DFT results

compound, space group, case, functional, remark, vacuum work function [eV]
(100) monoclinic Ca3Ir2B surface, No. 15, d_slab = 9.0 Å, PBEsol, -, 3.2
(100) tetragonal TiIrCoGe surface, No. 119, d_slab = 7.7 Å, PBEsol, -, 4.4
(101) tetragonal PtTe surface, No. 131, d_slab = 3.4 Å, mBEEF, -, 5.9
TiMnSb, P4/nmm, "(001) surface, 18.1 Å film", r2SCAN, -, 3.6
Pt2B, -, "(010) film, about 8 Å thick", HSE06, -, 5.1
Y3Cu2Zn4, -, "(001)-oriented film, thickness: approx. 8 Å, indexing: ordered cell, substitution: Lu for outermost Y", HSE12s, -, 3.6
(110) tetragonal La2O surface, No. 123, d_slab = 10.2 Å, HSE06, -, 2.4
Rh2NiGe, Fm-3m, "(110) surface, 6.2 Å film", HISS, -, 4.5
(110) tetragonal Sc2PdCu surface, No. 123, d_slab = 4.6 Å, r²SCAN+SOC, -, 3.4
(101) tetragonal Ag4Al surface, No. 87, d_slab = 10.2 Å, BLYP, -, 4.0
(0001) rhombohedral Cu3Si2 surface, No. 166, d_slab = 9.8 Å, PBEsol, -, 5.1
(110) tetragonal ordered ZrIn0.5Al0.5 surface, No. 123, d_slab = 8.6 Å, r2SCAN, -, 3.8
(110) orthorhombic WIrCo2 surface, No. 63, d_slab = 9.1 Å, mBEEF, -, 5.0
inverse Heusler Fe2CoSi, F-43m, "(110) surface, 7.8 Å film", optB88-vdW, -, 4.8
(100) tetragonal Ag2Zn2Sn surface, No. 127, d_slab = 3.9 Å, PBEsol, doubtful, 4.1
CoPt2Pd2, I4/mmm, "(110) surface, 3.8 Å film", r2SCAN, -, 5.2
Y2Cu2Ga, C2/c, "(010) surface, 8.1 Å film", r²SCAN+SOC, -, 3.4
MgLaRhGe2, I-4m2, "(100) surface, 12.5 Å film", r2SCAN, -, 3.6
(110) tetragonal TiNb2Ru3 surface, No. 123, d_slab = 8.6 Å, HISS, -, 4.6
FeCoGa, I4mm, "(100) surface, 4.3 Å film", PBEsol, -, 4.3
(100) tetragonal YGeS surface, No. 139, d_slab = 3.7 Å, HSE06, -, 4.4
CoPtSe4, P2/m, "sheet, 2 layers", rVV10, -, 5.6
(110) tetragonal MgY5Sc4 surface, No. 123, d_slab = 9.7 Å, HSE06, -, 2.8
Fe4Ge, -, "(110)-oriented film, thickness of about 9 Å, with substitution of the outermost Fe by Mo", r2SCAN, doubtful, 4.1